Cu3In2Sb4 (space group P3) by r²SCAN+rVV10 → theoretical density 6.56 g/cm^3, signed distance to the hull of all other phases (positive above) 58 meV atom⁻¹, cohesive energy 3.24 eV per atom, electronic density of states at the Fermi level N(EF) 0.20 per eV per atom
CrFeCoAl (space group P4/nmm) by r²SCAN → theoretical density 6.71 g/cm^3, signed distance to the hull of all other phases (positive above) 147 meV atom⁻¹, cohesive energy 4.25 eV per atom, electronic density of states at the Fermi level N(EF) 0.64 per eV per atom
Cs5KAsI3 (space group P2_1/c) by r²SCAN+rVV10 → theoretical density 3.73 g/cm^3, signed distance to the hull of all other phases (positive above) 40 meV atom⁻¹, cohesive energy 2.46 eV per atom
ZrVSbO7 (space group P2_1) by r²SCAN+rVV10 → theoretical density 4.37 g/cm^3, signed distance to the hull of all other phases (positive above) 12 meV atom⁻¹, cohesive energy 5.90 eV per atom
Ca2GaSnN3 (space group P2_1/c) by r²SCAN → theoretical density 4.98 g/cm^3, signed distance to the hull of all other phases (positive above) 106 meV atom⁻¹, cohesive energy 4.19 eV per atom
Mg2Al2O5 (space group C2/m) by r²SCAN → theoretical density 3.60 g/cm^3, signed distance to the hull of all other phases (positive above) 38 meV atom⁻¹, cohesive energy 5.91 eV per atom
IrV2O7 (space group I4/mcm) by r²SCAN+rVV10 → theoretical density 5.64 g/cm^3, signed distance to the hull of all other phases (positive above) 262 meV atom⁻¹, cohesive energy 5.53 eV per atom, electronic density of states at the Fermi level N(EF) 0.25 per eV per atom
Lu2RuO5 (space group P212121) by r²SCAN → theoretical density 9.21 g/cm^3, signed distance to the hull of all other phases (positive above) 80 meV atom⁻¹, cohesive energy 6.44 eV per atom
SrIrO4 (space group P2_1/c) by r²SCAN → theoretical density 6.48 g/cm^3, signed distance to the hull of all other phases (positive above) -12 meV atom⁻¹, cohesive energy 5.03 eV per atom
YMo (space group P4/nmm) by r²SCAN → theoretical density 6.69 g/cm^3, signed distance to the hull of all other phases (positive above) 127 meV atom⁻¹, cohesive energy 4.75 eV per atom, electronic density of states at the Fermi level N(EF) 1.03 per eV per atom
SmAlSF4 (space group P6_3/mmc) by r²SCAN+rVV10 → theoretical density 4.98 g/cm^3, signed distance to the hull of all other phases (positive above) 264 meV atom⁻¹
Ru2P2Se (space group Pbcn) by r²SCAN+rVV10 → theoretical density 7.24 g/cm^3, signed distance to the hull of all other phases (positive above) 265 meV atom⁻¹, cohesive energy 5.05 eV per atom, electronic density of states at the Fermi level N(EF) 0.07 per eV per atom
Be2(BO3)(NO3) (space group P2_1) by r²SCAN → theoretical density 2.15 g/cm^3, signed distance to the hull of all other phases (positive above) -44 meV atom⁻¹, cohesive energy 5.51 eV per atom
Na2SiO3 (space group Cmc21) by SCAN → theoretical density 2.69 g/cm^3 [experiment: density 2.61 g/cm³ (orthorhombic, 293 K)]
YGeO3 (space group P2_1/c) by r²SCAN → theoretical density 4.83 g/cm^3, signed distance to the hull of all other phases (positive above) 178 meV atom⁻¹, cohesive energy 5.97 eV per atom
VCuSi (space group C2/c) by r²SCAN → theoretical density 6.30 g/cm^3, signed distance to the hull of all other phases (positive above) 63 meV atom⁻¹, cohesive energy 4.73 eV per atom, electronic density of states at the Fermi level N(EF) 0.47 per eV per atom